Within rev-vdW-DF2, the band of the C-C stretch of CH bonded to two C and Hf (the lower in wavenumber of 2 such; 2 modes per cell) at the reacting site before the step O-Hf(C5H5)2Cl* + H2O → O-Hf(C5H5)2(OH)* + HCl (earlier: HfCp2Cl2 binds at O-H and loses Cl as HCl) on α-cristobalite SiO2(101) with a single-silanol density of 4.9 nm⁻² (A_cell = 1.6 nm²) (remark: such values missed their lab check in r2SCAN+rVV10) is found to have a harmonic wavenumber (intensity-weighted mean) of 1129 cm-1.